DFT results

SrNi$_2$Pb$_2$ [I4/mmm, #139]; r2SCAN meta-GGA; density of states within about 0.2 eV of the Fermi energy: 0.611 states/eV per atom
W$_3$Se$_2$Te$_4$ [P3m1, #156]; r2SCAN+rVV10; cell parameter a: 3.457 Å; cell length c: 21.53 Å; mass density: 9.087 g/cm3; nearest-neighbor distance averaged over all atoms: 2.664 Å; min. Se–1NN distance: 2.568 Å; distance from Se to its farthest first-shell neighbor: 2.569 Å
NbW3S7Se [P3m1], at 2 GPa; rev-vdW-DF2; density of states within about 0.4 eV of the Fermi energy: 0.218 states/eV per atom
C$_6$H$_6$O$_4$ [P2$_1$, #4], at 4 GPa; HSE06+D3; electron band mass: 1.84 m_0